Zr5Ta in Cm was studied in r2SCAN meta-GGA, where its states at the Fermi level equals 0.97 per eV per atom.